Relaxed structures from a DFT study of interstitial Mo in Ge4SeS3 (P-1)

They can include metastable forms and reference structures, such as a clean host or a free molecule. Learned potentials proposed many of the starting structures, and made any amorphous part.

A periodic cell (Ge32MoS24Se8, charge +6), relaxed in DD-RSH-CAM:
65
Lattice="2.3529 -11.3034 -0.0003 -11.5463 -0.0593 -0.0006 -3.515 2.8268 -10.6645" pbc="T T T"
Ge -1.455 -7.605 -10.334
Ge -10.136 -4.128 -10.323
Ge -6.837 -7.431 -9.422
Ge -7.84 -1.779 -9.362
Ge -11.441 0.983 -9.379
Ge -4.609 -4.559 -9.277
Ge -2.328 -1.693 -9.33
Ge -5.581 0.893 -9.307
S -3.417 -7.984 -9.215
Mo -10.902 -6.427 -9.243
S -12.855 -4.965 -9.17
S -10.259 -2.128 -9.234
S -6.976 -5.044 -9.069
S -13.825 0.641 -9.115
S -4.682 -2.144 -8.993
S -7.945 0.58 -9.029
S -9.098 -7.977 -8.831
Se -0.542 -7.61 -7.183
S -9.965 -5.186 -7.234
S -10.813 0.464 -7.07
Se -6.191 -7.889 -6.988
S -4.071 -5.006 -6.973
Se -7.543 -2.229 -6.866
Se -1.755 -2.027 -6.899
S -5.082 0.678 -6.942
Ge -3.69 -7.39 -6.775
Ge -1.721 -4.554 -6.78
Ge -10.738 -1.941 -6.8
Ge -2.71 1.111 -6.759
Ge -7.568 -4.801 -6.741
Ge -8.478 0.899 -6.716
Ge -5 -1.75 -6.607
Ge -10.049 -7.117 -5.891
Ge -4.017 -9.579 -4.062
Ge -8.704 -1.227 -4.136
Ge -5.333 -3.814 -3.975
Ge -3.118 -1.055 -3.973
Ge -1.956 -6.745 -3.913
Ge -11.061 -3.831 -3.904
Ge -9.815 -9.518 -3.759
Ge -7.693 -6.831 -3.752
Se -5.216 -6.414 -3.68
S -2.959 -3.454 -3.671
Se -6.252 -0.781 -3.664
Se -12.093 -0.709 -3.683
Se -11.016 -6.341 -3.56
S -8.672 -3.602 -3.601
S -1.712 -9.116 -3.543
S -7.489 -9.183 -3.267
S -4.519 -9.238 -1.568
S -5.725 -3.557 -1.574
S -9.151 -0.775 -1.595
S -3.432 -0.713 -1.574
S -2.414 -6.266 -1.526
S -0.053 -3.4 -1.511
S 1.065 -9.161 -1.408
Ge -4.63 -6.878 -1.358
S -8.089 -6.257 -1.373
Ge -11.46 -1.16 -1.353
Ge -2.559 -3.757 -1.296
Ge -1.349 -9.656 -1.168
Ge -8.114 -3.756 -1.225
Ge -5.747 -1.187 -1.154
Ge -6.729 -9.804 -1.13
Ge 1.177 -6.761 -0.478

A periodic cell (Ge32MoS24Se8, charge +5, net moment 1 μB), relaxed in DD-RSH-CAM:
65
Lattice="2.3529 -11.3034 -0.0003 -11.5463 -0.0593 -0.0006 -3.515 2.8268 -10.6645" pbc="T T T"
Ge -4.951 -4.818 -10.337
Ge -13.651 -1.35 -10.302
Ge -6.795 -7.587 -9.374
Ge -1.062 -7.43 -9.394
Ge -10.261 -4.629 -9.373
Ge -8.123 -1.703 -9.327
Ge -11.321 0.983 -9.305
Ge -5.777 1.134 -9.274
S -6.926 -5.167 -9.244
Mo -2.864 -3.608 -9.242
S -4.788 -2.099 -9.151
S -13.736 0.663 -9.21
S -9.141 -7.942 -9.05
S -3.438 -7.758 -9.092
S -10.45 -2.243 -9.083
S -8.151 0.709 -8.981
S -12.546 -5.151 -8.843
S -3.936 -4.76 -7.237
Se -1.915 -2.19 -7.201
S -9.576 -5.122 -7.087
S -5.184 0.736 -6.992
Se -6.295 -7.753 -6.874
Se -0.478 -7.848 -6.926
Se -7.628 -2.146 -6.903
S -10.969 0.571 -6.945
Ge -3.769 -7.194 -6.757
Ge -7.209 -4.671 -6.787
Ge -2.777 0.893 -6.758
Ge -9.53 -7.49 -6.739
Ge -10.93 -1.869 -6.73
Ge -5.131 -1.658 -6.735
Ge -8.579 0.984 -6.598
Ge -2.079 -4.271 -5.822
Ge -9.775 -9.659 -4.116
Ge -7.593 -6.882 -4.093
Ge -4.158 -9.481 -3.989
Ge -8.882 -1.108 -3.955
Ge -3.144 -1.018 -3.958
Ge -5.487 -3.827 -3.949
Ge -1.849 -6.742 -3.814
Ge -11.08 -3.93 -3.765
S -7.455 -9.253 -3.657
S -3.123 -3.41 -3.692
Se -12.121 -0.873 -3.696
Se -6.356 -0.714 -3.749
S -1.735 -9.119 -3.579
Se -5.149 -6.343 -3.64
S -8.726 -3.567 -3.54
Se -10.917 -6.444 -3.397
S -4.598 -9.219 -1.611
S 1.255 -9.246 -1.602
S -7.99 -6.444 -1.566
S -9.204 -0.721 -1.578
S -5.909 -3.494 -1.508
S -3.538 -0.59 -1.513
Ge -1.076 -9.6 -1.399
S -2.417 -6.358 -1.404
Ge -8.134 -4.082 -1.354
S -0.035 -3.426 -1.365
Ge -6.937 -9.639 -1.272
Ge -11.576 -0.99 -1.175
Ge -6.011 -0.995 -1.224
Ge -10.196 -7.022 -1.108
Ge -4.821 -6.86 -1.141
Ge -2.323 -3.993 -0.451

A periodic cell (Ge32MoS24Se8, charge +2, net moment 2 μB), relaxed in DD-RSH-CAM with forces of up to 0.15 eV/Å left:
65
Lattice="2.3529 -11.3034 -0.0003 -11.5463 -0.0593 -0.0006 -3.515 2.8268 -10.6645" pbc="T T T"
Ge -13.82 -1.813 -9.712
Ge -5.904 1.197 -9.483
Ge -6.896 -7.379 -9.443
Ge -1.172 -7.359 -9.353
Ge -10.228 -4.676 -9.356
Ge -4.551 -4.726 -9.386
Ge -8.079 -1.729 -9.423
Ge -11.373 1.068 -9.403
S -4.635 -2.23 -9.16
S -13.849 0.634 -9.193
S -9.247 -7.848 -9.061
S -3.514 -7.752 -9.078
S -12.671 -5.076 -9.139
S -6.945 -4.975 -9.054
S -10.405 -2.243 -9.099
S -8.2 0.701 -9.096
S -5.245 0.691 -7.175
Se -1.792 -2.098 -7.068
Se -0.618 -7.768 -6.96
S -9.76 -5.051 -6.994
S -4.011 -4.953 -7.023
Se -7.591 -2.094 -6.954
S -10.993 0.609 -7.034
Se -6.402 -7.764 -6.932
Ge -2.909 1.025 -6.762
Ge -9.598 -7.452 -6.69
Ge -7.388 -4.65 -6.677
Ge -1.632 -4.606 -6.741
Ge -10.829 -1.791 -6.729
Ge -5.117 -1.657 -6.724
Ge -8.636 1.014 -6.669
Ge -3.908 -7.341 -6.636
Ge -2.984 -1.17 -4.339
Ge -4.239 -9.453 -3.959
Ge -7.689 -6.77 -3.99
Ge -1.908 -6.687 -3.965
Ge -9.96 -9.635 -3.887
Ge -11.098 -4.003 -3.854
Ge -5.209 -3.748 -3.863
Ge -9 -1.155 -3.928
Se -10.899 -6.547 -3.759
S -7.581 -9.193 -3.667
S -1.859 -9.082 -3.687
Se -5.149 -6.315 -3.749
Se -6.494 -0.684 -3.712
S -8.708 -3.535 -3.647
Se -12.18 -0.912 -3.552
S -2.847 -3.329 -3.419
S -3.6 -0.545 -1.804
S 1.139 -9.215 -1.553
S -4.695 -9.129 -1.592
S -8.055 -6.359 -1.62
S -5.795 -3.494 -1.555
S -2.331 -6.5 -1.519
S 0.114 -3.776 -1.456
Mo -1.718 -2.012 -1.514
S -9.244 -0.57 -1.456
Ge -1.272 -9.477 -1.327
Ge -7.071 -9.443 -1.314
Ge -10.423 -6.851 -1.28
Ge -4.752 -6.741 -1.265
Ge -8.184 -3.939 -1.323
Ge -5.898 -1.094 -1.254
Ge -2.173 -4.389 -0.603
Ge -11.251 -1.002 -0.442

A periodic cell (Ge32MoS24Se8, net moment 2 μB), relaxed in DD-RSH-CAM:
65
Lattice="2.3529 -11.3034 -0.0003 -11.5463 -0.0593 -0.0006 -3.515 2.8268 -10.6645" pbc="T T T"
Mo -3.069 -5.683 -10.627
Ge -6.828 -7.382 -9.483
Ge -8.059 -1.728 -9.459
Ge -5.735 1.116 -9.505
Ge -12.516 -7.575 -9.362
Ge -10.338 -4.624 -9.442
Ge -2.287 -1.778 -9.365
Ge -11.459 1.019 -9.384
S -9.23 -7.842 -9.125
S -3.387 -7.664 -9.101
S -12.761 -5.15 -9.062
Ge -4.635 -4.469 -9.113
S -10.437 -2.201 -9.116
S -13.842 0.56 -9.059
S -8.119 0.694 -9.112
S -6.935 -4.937 -9.026
S -4.7 -2.119 -8.985
S -5.221 0.777 -7.079
Se -6.344 -7.751 -6.957
S -9.782 -5.056 -7.042
S -10.924 0.603 -7.021
Se -0.509 -7.832 -6.897
Se -1.755 -2.171 -6.899
Se -7.611 -2.076 -6.933
Ge -9.529 -7.465 -6.762
S -4.056 -4.94 -6.844
Ge -3.869 -7.348 -6.673
Ge -10.77 -1.807 -6.735
Ge -2.828 0.946 -6.699
Ge -8.547 1.014 -6.719
Ge -1.665 -4.675 -6.646
Ge -7.455 -4.613 -6.643
Ge -5.135 -1.588 -6.609
Ge -9.819 -9.684 -4.001
Ge -4.15 -9.477 -3.977
Ge -1.935 -6.821 -3.987
Ge -7.745 -6.708 -4.011
Ge -11.044 -4.025 -3.966
Se -10.903 -6.634 -3.887
Ge -5.259 -3.83 -3.901
Ge -3.021 -1.161 -3.89
Ge -8.907 -1.042 -3.931
S -7.48 -9.115 -3.787
Se -12.018 -0.988 -3.801
Se -5.236 -6.355 -3.713
S -8.711 -3.464 -3.676
Se -6.367 -0.7 -3.739
S -1.759 -9.181 -3.65
S -2.879 -3.541 -3.54
S -9.82 -9.808 -1.591
S -4.616 -9.156 -1.643
S -2.378 -6.428 -1.604
S -8.231 -6.235 -1.614
S -5.807 -3.485 -1.567
S -9.269 -0.565 -1.574
S 0.201 -4.167 -1.532
S -3.46 -0.614 -1.541
Ge -7.119 -9.455 -1.394
Ge 0.943 -6.505 -1.45
Ge -1.517 -9.511 -1.309
Ge -4.734 -6.803 -1.257
Ge -8.209 -3.834 -1.324
Ge -11.674 -0.825 -1.26
Ge -2.235 -4.077 -1.221
Ge -5.81 -1.064 -1.241

A periodic cell (Ge32MoS24Se8, charge +1, net moment 3 μB), relaxed in DD-RSH-CAM:
65
Lattice="2.3529 -11.3034 -0.0003 -11.5463 -0.0593 -0.0006 -3.515 2.8268 -10.6645" pbc="T T T"
Mo -3.013 -5.655 -10.627
Ge -6.829 -7.394 -9.454
Ge -8.058 -1.72 -9.462
Ge -5.743 1.117 -9.506
Ge -12.508 -7.559 -9.366
Ge -10.307 -4.602 -9.427
Ge -2.265 -1.77 -9.356
Ge -11.446 0.992 -9.366
S -9.201 -7.864 -9.119
S -3.384 -7.652 -9.115
Ge -4.628 -4.437 -9.093
S -10.433 -2.2 -9.101
S -13.834 0.56 -9.055
S -8.128 0.698 -9.106
S -12.727 -5.14 -9.013
S -6.915 -4.943 -9.037
S -4.68 -2.11 -8.984
S -9.778 -5.056 -7.052
S -5.222 0.78 -7.083
Se -6.342 -7.759 -6.96
S -10.916 0.598 -7.002
Se -0.507 -7.829 -6.902
Se -1.747 -2.152 -6.89
Se -7.605 -2.075 -6.94
Ge -9.527 -7.469 -6.76
S -4.069 -4.931 -6.839
Ge -3.864 -7.34 -6.686
Ge -10.759 -1.809 -6.717
Ge -8.538 1.003 -6.714
Ge -2.829 0.951 -6.7
Ge -7.448 -4.605 -6.649
Ge -1.684 -4.647 -6.601
Ge -5.135 -1.58 -6.6
Ge -9.808 -9.689 -4.061
Ge -4.142 -9.5 -3.977
Ge -1.94 -6.841 -3.971
Ge -7.756 -6.716 -4.006
Ge -11.044 -4.016 -3.994
Ge -8.92 -1.053 -3.956
Se -10.917 -6.638 -3.887
Ge -5.273 -3.831 -3.911
Ge -3.03 -1.17 -3.913
S -7.471 -9.125 -3.788
Se -12.031 -0.991 -3.784
Se -5.25 -6.355 -3.721
S -8.712 -3.47 -3.697
Se -6.384 -0.717 -3.735
S -1.747 -9.21 -3.618
S -2.888 -3.548 -3.554
S -9.91 -9.798 -1.637
S -4.63 -9.147 -1.637
S -2.381 -6.417 -1.602
S -8.241 -6.215 -1.61
S -5.815 -3.497 -1.572
S -9.283 -0.58 -1.586
Ge -10.586 -6.487 -1.464
S 0.204 -4.134 -1.548
S -3.494 -0.658 -1.536
Ge -7.084 -9.488 -1.407
Ge -1.523 -9.612 -1.293
Ge -4.732 -6.781 -1.261
Ge -8.217 -3.811 -1.338
Ge -11.679 -0.807 -1.253
Ge -2.242 -4.065 -1.234
Ge -5.855 -1.096 -1.232

A periodic cell (Ge32MoS24Se8, charge +3, net moment 1 μB), relaxed in DD-RSH-CAM:
65
Lattice="2.3529 -11.3034 -0.0003 -11.5463 -0.0593 -0.0006 -3.515 2.8268 -10.6645" pbc="T T T"
Ge -4.919 -4.751 -10.301
Ge -13.705 -1.4 -10.264
Ge -6.804 -7.565 -9.382
Ge -1.034 -7.433 -9.354
Ge -10.252 -4.666 -9.371
S -6.924 -5.138 -9.263
Mo -2.871 -3.601 -9.283
Ge -8.136 -1.714 -9.323
Ge -11.344 0.989 -9.322
Ge -5.77 1.151 -9.266
S -4.845 -2.049 -9.15
S -13.759 0.648 -9.219
S -9.159 -7.931 -9.075
S -3.436 -7.741 -9.095
S -10.46 -2.25 -9.089
S -12.558 -5.138 -8.954
S -8.152 0.711 -8.98
S -3.938 -4.755 -7.267
Se -1.924 -2.19 -7.216
S -9.598 -5.1 -7.039
S -10.976 0.565 -6.962
S -5.2 0.757 -6.981
Se -0.505 -7.83 -6.863
Se -6.307 -7.739 -6.88
Se -7.649 -2.133 -6.893
Ge -3.777 -7.168 -6.78
Ge -7.229 -4.664 -6.79
Ge -10.947 -1.879 -6.754
Ge -5.142 -1.648 -6.774
Ge -9.524 -7.489 -6.722
Ge -2.777 0.909 -6.744
Ge -8.594 0.995 -6.61
Ge -2.05 -4.3 -5.892
Ge -9.809 -9.656 -4.076
Ge -7.583 -6.865 -4.083
Ge -4.137 -9.483 -3.962
Ge -5.454 -3.841 -3.975
Ge -3.137 -1.036 -3.963
Ge -8.896 -1.12 -3.936
Ge -1.804 -6.784 -3.825
Ge -11.072 -3.972 -3.761
S -7.47 -9.244 -3.678
Se -5.119 -6.352 -3.683
S -3.099 -3.423 -3.721
Se -12.125 -0.877 -3.69
Se -6.362 -0.722 -3.744
S -1.715 -9.155 -3.551
S -8.728 -3.567 -3.531
Se -10.873 -6.475 -3.379
S 1.27 -9.274 -1.586
S -4.609 -9.205 -1.604
S -7.955 -6.449 -1.576
S -9.222 -0.713 -1.575
S -5.885 -3.499 -1.533
S -3.534 -0.616 -1.508
S -2.373 -6.343 -1.416
S -0.031 -3.441 -1.37
Ge -6.962 -9.615 -1.277
Ge -1.082 -9.609 -1.344
Ge -8.131 -4.078 -1.323
Ge -5.985 -1.018 -1.226
Ge -4.793 -6.824 -1.146
Ge -11.593 -1.006 -1.148
Ge -10.158 -7.046 -1.048
Ge -2.332 -3.981 -0.44

A periodic cell (Ge32MoS24Se8, charge -1, atomic moments summing to 0.8 μB), relaxed in r2SCAN+rVV10 with forces of up to 0.12 eV/Å left:
65
Lattice="2.3529 -11.3034 -0.0003 -11.5463 -0.0593 -0.0006 -3.515 2.8268 -10.6645" pbc="T T T"
Ge -8.388 -1.816 -10.389
Ge -5.771 1.568 -10.421
Ge -1.052 -7.355 -9.383
Ge -4.598 -4.539 -9.424
Ge -2.302 -1.679 -9.388
Ge -6.631 -7.801 -9.308
Ge -10.263 -4.664 -9.333
Mo -6.497 -0.544 -9.345
S -3.45 -7.684 -9.176
Ge -11.345 0.862 -9.208
S -9.081 -8.018 -9.062
S -12.656 -5.024 -9.065
S -6.909 -4.976 -9.143
S -10.393 -2.258 -9.124
S -13.901 0.634 -9.059
S -4.645 -2.114 -8.895
S -8.476 0.982 -8.922
Se -7.525 -1.909 -7.178
S -5.339 0.573 -7.207
S -9.709 -5.043 -6.999
S -3.964 -5.006 -7.021
Se -0.574 -7.762 -6.906
Ge -7.334 -4.492 -6.869
Se -1.712 -2.122 -6.888
Se -6.382 -7.62 -6.779
S -11.069 0.583 -6.818
Ge -2.995 0.977 -6.779
Ge -9.553 -7.464 -6.724
Ge -3.845 -7.405 -6.731
Ge -1.613 -4.638 -6.713
Ge -10.73 -1.797 -6.68
Ge -8.638 1.067 -6.594
Ge -5.152 -1.668 -6.423
Ge -4.068 -9.569 -4.01
Ge -8.797 -1.171 -3.955
Ge -9.8 -9.579 -3.902
Ge -7.616 -6.849 -3.863
Ge -1.939 -6.699 -3.903
Ge -11.145 -3.876 -3.893
Ge -5.355 -3.892 -3.766
Ge -3.035 -1.088 -3.822
Se -6.225 -0.841 -3.848
S -1.686 -9.086 -3.669
Se -10.988 -6.387 -3.661
S -8.764 -3.591 -3.65
S -7.42 -9.247 -3.555
Se -5.145 -6.391 -3.515
Se -12.078 -0.784 -3.528
S -2.992 -3.462 -3.283
S -4.363 -9.555 -1.637
S 1.211 -9.131 -1.558
S -8.819 -0.87 -1.583
S -8.073 -6.402 -1.523
S -2.33 -6.313 -1.456
S -0.045 -3.467 -1.457
S -6.015 -3.407 -1.481
S -3.615 -0.461 -1.54
Ge -1.206 -9.355 -1.287
Ge -8.346 -3.987 -1.261
Ge -6.349 -0.693 -1.26
Ge -6.73 -9.779 -1.226
Ge -10.421 -6.807 -1.164
Ge -4.688 -6.87 -0.973
Ge -2.291 -4.006 -1.036
Ge -11.543 -1.085 -0.995

A periodic cell (Ge32MoS24Se8, charge -4), relaxed in r2SCAN+rVV10 with forces of up to 0.17 eV/Å left:
65
Lattice="2.3529 -11.3034 -0.0003 -11.5463 -0.0593 -0.0006 -3.515 2.8268 -10.6645" pbc="T T T"
Ge -10.2 -4.805 -9.551
Ge -5.062 1.53 -9.459
Ge -1.281 -7.659 -9.413
Ge -6.803 -7.487 -9.393
Ge -13.684 -2.044 -9.373
Ge -8.104 -1.71 -9.425
Ge -4.251 -4.672 -9.325
Ge -11.43 0.927 -9.349
S -9.211 -7.962 -9.119
S -3.766 -7.561 -9.063
S -6.878 -5.112 -9.084
S -10.479 -2.274 -9.119
S -4.58 -2.189 -9.145
S -8.158 0.606 -9.133
S -1.777 -4.444 -8.956
S -13.756 0.61 -8.996
S -9.809 -5.084 -7.204
S -5.054 0.745 -7.082
S -10.92 0.54 -6.999
Se -6.474 -7.855 -6.887
Se -0.654 -7.657 -6.946
Se -7.516 -2.179 -6.946
Ge -9.683 -7.449 -6.79
S -4.185 -4.91 -6.844
Ge -7.409 -4.751 -6.81
Se -1.838 -2.001 -6.811
Ge -10.829 -1.858 -6.756
Ge -4.966 -1.686 -6.84
Ge -8.524 0.899 -6.833
Ge -2.714 1.094 -6.696
Ge -4 -7.325 -6.624
Ge -1.767 -4.588 -6.587
Ge -9.927 -9.533 -4.112
Ge -10.898 -4.015 -3.987
Ge -5.269 -3.964 -3.993
Ge -8.763 -1.31 -4.025
Ge -3.143 -1.091 -3.962
Ge -4.237 -9.425 -3.881
Ge -7.543 -6.817 -3.908
S -7.548 -9.266 -3.801
Ge -1.84 -6.621 -3.836
Se -5.032 -6.448 -3.802
Se -12.159 -0.768 -3.807
Se -10.733 -6.5 -3.686
Se -6.345 -0.707 -3.715
S -1.871 -9.066 -3.616
S -8.562 -3.668 -3.592
S -2.926 -3.467 -3.647
S 1.065 -9.234 -1.687
S 0.058 -3.507 -1.664
S -2.144 -6.255 -1.572
S -5.709 -3.579 -1.566
S -9.239 -0.832 -1.649
S -3.525 -0.681 -1.585
Ge -7.139 -9.788 -1.46
S -4.83 -9.233 -1.506
S -7.572 -6.661 -1.451
Ge -11.615 -1.218 -1.365
Ge -1.301 -9.573 -1.262
Ge -2.338 -3.962 -1.267
Ge -5.861 -1.186 -1.182
Ge 0.913 -6.95 -1.066
Ge -8.014 -4.23 -1.108
Ge -4.962 -6.899 -0.677
Mo -8.699 -8.476 -0.082

A periodic cell (Ge32MoS24Se8, charge +1, atomic moments summing to 0.9 μB), relaxed in r2SCAN+rVV10 with forces of up to 0.10 eV/Å left:
65
Lattice="2.3529 -11.3034 -0.0003 -11.5463 -0.0593 -0.0006 -3.515 2.8268 -10.6645" pbc="T T T"
Mo -4.36 0.007 -10.632
Ge -4.578 -4.536 -9.484
Ge -11.539 1.039 -9.466
Ge -6.883 -7.396 -9.45
Ge -1.12 -7.437 -9.361
Ge -10.271 -4.655 -9.366
Ge -8.002 -1.719 -9.442
Ge -13.705 -1.941 -9.313
S -9.274 -7.857 -9.122
S -12.662 -5.098 -9.075
S -6.95 -4.969 -9.106
S -10.382 -2.206 -9.109
S -4.586 -2 -9.116
S -14 0.478 -9.093
Ge -5.854 1.205 -9.086
S -3.545 -7.748 -8.996
S -8.161 0.726 -9
S -4.035 -4.88 -7.076
S -11.028 0.604 -7.056
S -9.749 -5.063 -6.997
Se -7.528 -2.114 -6.957
Se -0.588 -7.834 -6.896
Se -6.451 -7.728 -6.923
Se -1.679 -2.201 -6.874
Ge -10.715 -1.795 -6.753
S -5.278 0.729 -6.825
Ge -9.598 -7.484 -6.738
Ge -7.369 -4.655 -6.715
Ge -1.632 -4.727 -6.719
Ge -5.063 -1.68 -6.681
Ge -2.886 0.978 -6.655
Ge -3.97 -7.251 -6.624
Ge -8.694 1.048 -6.628
Ge -9.877 -9.656 -3.969
Ge -1.852 -6.818 -3.973
Ge -10.918 -4.046 -4.004
Ge -5.299 -3.853 -3.969
Ge -8.906 -1.069 -3.978
Ge -3.091 -1.145 -4.006
Ge -4.113 -9.49 -3.887
Ge -7.756 -6.705 -3.931
Se -12.093 -0.95 -3.869
Se -10.863 -6.632 -3.777
Se -5.217 -6.37 -3.754
S -8.564 -3.488 -3.795
S -7.538 -9.122 -3.678
S -2.858 -3.558 -3.736
Se -6.417 -0.709 -3.668
S -1.721 -9.178 -3.567
S -4.639 -9.137 -1.552
S -2.359 -6.263 -1.583
S -8.095 -6.225 -1.557
S -10.887 -4.07 -1.557
S -5.584 -3.551 -1.616
S -3.518 -0.736 -1.619
S -9.436 -0.59 -1.578
S 1.362 -9.75 -1.527
Ge -2.416 -3.931 -1.507
Ge -8.236 -3.807 -1.398
Ge -0.259 -0.806 -1.418
Ge -7.045 -9.48 -1.315
Ge -4.744 -6.726 -1.251
Ge -1.073 -9.688 -1.234
Ge -10.498 -6.447 -1.229
Ge -5.835 -1.198 -1.221

A periodic cell (Ge32MoS24Se8, charge -1, atomic moments summing to 0.8 μB), relaxed in r2SCAN+rVV10 with forces of up to 0.15 eV/Å left:
65
Lattice="2.3529 -11.3034 -0.0003 -11.5463 -0.0593 -0.0006 -3.515 2.8268 -10.6645" pbc="T T T"
Ge -13.798 -1.696 -9.69
Ge -6.932 -7.453 -9.641
Ge -4.655 -4.494 -9.649
Ge -8.061 -1.765 -9.498
Ge -12.158 -7.841 -9.397
Ge -10.14 -4.595 -9.398
Ge -5.72 0.846 -9.373
Ge -11.749 1.198 -9.441
S -12.477 -5.165 -9.179
S -6.905 -5.029 -9.194
S -4.609 -2.182 -9.207
S -3.302 -8.041 -9.122
S -9.611 -7.705 -9.092
S -10.41 -2.179 -9.141
S -8.135 0.623 -9.105
S -14.113 0.987 -9.032
S -3.954 -5.05 -7.393
Se -6.398 -7.776 -7.12
Se -1.788 -2.121 -7.148
S -11.049 0.671 -7.108
S -9.722 -4.982 -7.008
Se -7.496 -2.172 -6.999
S -5.238 0.577 -6.997
Ge -1.593 -4.619 -6.89
Se -0.68 -7.674 -6.827
Ge -3.892 -7.409 -6.826
Ge -7.341 -4.682 -6.754
Ge -4.992 -1.814 -6.759
Ge -10.861 -1.728 -6.801
Ge -8.672 1.009 -6.759
Ge -9.66 -7.4 -6.712
Ge -2.853 1.056 -6.657
Ge -1.789 -6.834 -4.267
Ge -9.839 -9.628 -4.072
Ge -7.738 -6.766 -4.005
Ge -5.326 -3.863 -3.955
Ge -3.945 -9.475 -3.885
Ge -8.936 -1.094 -3.942
Ge -3.099 -1.104 -3.937
Se -12.109 -0.941 -3.887
S -7.407 -9.15 -3.849
Se -5.217 -6.378 -3.774
Ge -11.153 -4.078 -3.798
S -8.782 -3.514 -3.664
Se -6.372 -0.736 -3.747
S -2.979 -3.499 -3.647
S -1.598 -9.072 -3.474
Se -10.971 -6.66 -3.487
S -2.29 -6.385 -1.791
S -10.005 -9.549 -1.743
S -4.579 -9.197 -1.603
S -8.099 -6.318 -1.561
S -5.834 -3.54 -1.598
S -9.408 -0.55 -1.604
Ge -7.144 -9.427 -1.461
S -0.029 -3.531 -1.522
S -3.498 -0.813 -1.486
Ge -0.306 -0.714 -1.363
Mo -0.446 -7.967 -1.322
Ge -4.627 -6.828 -1.28
Ge -8.221 -3.918 -1.337
Ge -5.889 -1.151 -1.275
Ge -2.338 -3.971 -1.246
Ge -1.149 -10.065 -0.253
Ge -10.111 -6.749 -0.29
